Simulation summary

[HISS + transition-state theory with a kT/h prefactor] regular Si-O bond near the SiO2/Si(001) interface, 0.7 Å into the amorphous SiO2 from interface 1, total charge 0, reaction: among the atoms of Si-O + HCl, a step that breaks Cl-H and forms Si-Cl and O-H (remark: one path at one site in one model; a more direct path may be much lower; not checked against measurements): log10 of the zero-point-corrected forward rate per second (at 125 °C) = -10.0, log10 of the zero-point-corrected forward rate per second (at 400 °C) = -0.4, log10 of the zero-point-corrected reverse rate per second (at 125 °C) = 10.8, log10 of the zero-point-corrected reverse rate per second (at 400 °C) = 11.9
[HSE06 + transition-state theory with a kT/h prefactor] Ge dangling bond backed by two Si and one Ge near the interface of SiO2 on relaxed Si0.5Ge0.5(001), 0.5 Å into the Si0.5Ge0.5 from interface 2, total charge +1, reaction: Ge-H + H in a bond of the channel → bare Ge + H2 (remark: one path at one site in one model; the reactants have a lower arrangement; this method missed its lab check): log10 of the zero-point-corrected forward rate per second (at 125 °C) = -3.4, log10 of the zero-point-corrected forward rate per second (at 400 °C) = 3.5
[r²SCAN+rVV10 + transition-state theory with a kT/h prefactor] a Ga dangling bond (backed by three N) near the interface of SiO2 on the polar faces of Al0.25Ga0.75N, 0.6 Å into the Al0.25Ga0.75N from interface 1, the metal face, (0001), of Al0.25Ga0.75N against SiO2, total charge 0, reaction: among the atoms of Ga• + H2S, a step that breaks Ga-O and S-H and forms Al-S, Ga-O and O-H (remark: one path at one site in one model; a more direct path may be much lower; not checked against measurements): log10 of the zero-point-corrected forward rate per second (at 125 °C) = 1.3, log10 of the zero-point-corrected forward rate per second (at 400 °C) = 6.3, log10 of the zero-point-corrected reverse rate per second (at 125 °C) = 0.1, log10 of the zero-point-corrected reverse rate per second (at 400 °C) = 5.6
[HSE06 + transition-state theory with a kT/h prefactor] O-vacancy defect near the interface between HfSiO4 and Si(001), 0.9 Å into the amorphous HfSiO4 from interface 1, the upper (001) face of Si against HfSiO4, total charge 0, reaction: Si-Si + H2 → Si-H + H-Si (remark: one path at one site in one model; not checked against measurements): log10 of the zero-point-corrected forward rate per second (at 125 °C) = -4.8, log10 of the zero-point-corrected forward rate per second (at 400 °C) = 2.7, log10 of the zero-point-corrected reverse rate per second (at 125 °C) = -12.0, log10 of the zero-point-corrected reverse rate per second (at 400 °C) = -1.6
[r²SCAN+rVV10 + transition-state theory with a kT/h prefactor] O vacancy near the amorphous Y2O3/amorphous SiO2 interface, 1.3 Å into the amorphous Y2O3 from interface 1, total charge 0, reaction: among the atoms of the O vacancy + H2, a step that breaks Y-O, Y-H, Y-O and Y-H and forms Y-H, Y-O, Y-H and Y-H (remark: one path at one site in one model; a more direct path may be much lower; an end point may not be fully relaxed; more than one step, with one saddle converged; not checked against measurements): log10 of the zero-point-corrected forward rate per second (at 125 °C) = -4.4, log10 of the zero-point-corrected forward rate per second (at 400 °C) = 2.9
[r²SCAN+rVV10 + transition-state theory with a kT/h prefactor] unsaturated bond on a Ge atom bonded to three other Ge atoms, close to the interface of GeO2 on Ge(001), 1.5 Å into the Ge from interface 2, total charge 0, reaction: Ge• + H2O → Ge-OH + H (remark: one path at one site in one model; more than one step, with one saddle converged; not checked against measurements): log10 of the zero-point-corrected forward rate per second (at 125 °C) = -4.1, log10 of the zero-point-corrected forward rate per second (at 400 °C) = 3.1
[r²SCAN + transition-state theory with a kT/h prefactor] an O vacancy near the interface of HfO2/SiO2 on Si0.5Ge0.5(001) strained to Si, 0.3 Å into the Si0.5Ge0.5 from interface 1, the upper (001) face of Si0.5Ge0.5 against SiO2, total charge 0, reaction: Si-Si + H2O → Si-OH + H-Si (remark: one path at one site in one model; not checked against measurements): log10 of the zero-point-corrected forward rate per second (at 125 °C) = -25.3, log10 of the zero-point-corrected forward rate per second (at 400 °C) = -9.5, log10 of the zero-point-corrected reverse rate per second (at 125 °C) = -6.7, log10 of the zero-point-corrected reverse rate per second (at 400 °C) = 1.6
[HISS + transition-state theory with a kT/h prefactor] regular Ga–O bond, near-interface, Al2O3 on In0.5Ga0.5As(110), 0.0 Å into the amorphous Al2O3 from interface 1, the upper (110) face of In0.5Ga0.5As against Al2O3, total charge 0, reaction: Ga-O + H2 → Ga-H + H-O (remark: one path at one site in one model; not checked against measurements): log10 of the zero-point-corrected forward rate per second (at 125 °C) = 4.9, log10 of the zero-point-corrected forward rate per second (at 400 °C) = 8.4, log10 of the zero-point-corrected reverse rate per second (at 125 °C) = 9.1, log10 of the zero-point-corrected reverse rate per second (at 400 °C) = 10.9
[r²SCAN + transition-state theory with a kT/h prefactor] a Si dangling bond (backed by three C) near the interface of SiO2 on 4H-SiC(11-20), 0.8 Å into the 4H-SiC from interface 1, total charge 0, reaction: Si-H + HF → Si-F + H2 (remark: one path at one site in one model; not checked against measurements): log10 of the zero-point-corrected forward rate per second (at 125 °C) = -10.4, log10 of the zero-point-corrected forward rate per second (at 400 °C) = -0.6, log10 of the zero-point-corrected reverse rate per second (at 125 °C) = -4.0, log10 of the zero-point-corrected reverse rate per second (at 400 °C) = 3.1
[HSE06 + transition-state theory with a kT/h prefactor] Si dangling bond back-bonded to three O atoms near the interface of SiO2 on Si0.75Ge0.25(110) strained to Si, 4.3 Å into the amorphous SiO2 from interface 2, total charge 0, reaction: Si-H + H′2 → Si-H′ + HH′ (remark: one path at one site in one model; this method missed its lab check): log10 of the zero-point-corrected forward rate per second (at 125 °C) = -19.7, log10 of the zero-point-corrected forward rate per second (at 400 °C) = -6.2, log10 of the zero-point-corrected reverse rate per second (at 125 °C) = -18.3, log10 of the zero-point-corrected reverse rate per second (at 400 °C) = -5.3
[r²SCAN + transition-state theory with a kT/h prefactor] V_O defect in the vicinity of the interface between Al2O3 and the Ga-terminated (001) surface of GaSb, 0.2 Å into the amorphous Al2O3 from interface 1, the upper cation-terminated (001) face of GaSb against Al2O3, total charge +1, reaction: H in the O vacancy → the vacancy + H on a nearby anion (remark: one path at one site in one model; not checked against measurements): log10 of the zero-point-corrected forward rate per second (at 125 °C) = -10.0, log10 of the zero-point-corrected forward rate per second (at 400 °C) = -0.4
[HSE06 + transition-state theory with a kT/h prefactor] O vacancy near the amorphous La2O3/amorphous HfO2 interface, 5.4 Å into the amorphous HfO2 from interface 1, total charge +1, reaction: H in the O vacancy → the vacancy + H on a nearby anion (remark: one path at one site in one model; a higher saddle may be missing; not checked against measurements): log10 of the zero-point-corrected forward rate per second (at 125 °C) = -30.1, log10 of the zero-point-corrected forward rate per second (at 400 °C) = -12.3, log10 of the zero-point-corrected reverse rate per second (at 125 °C) = 4.6, log10 of the zero-point-corrected reverse rate per second (at 400 °C) = 8.2